Simulation summary

triclinic BaFe₂(P₂O₇)₂ (001) surface in P1̄, terminated by half a plane of Ba, with O beneath, from the bulk band edges; r2SCAN+U; CBM depth below vacuum 4.99 eV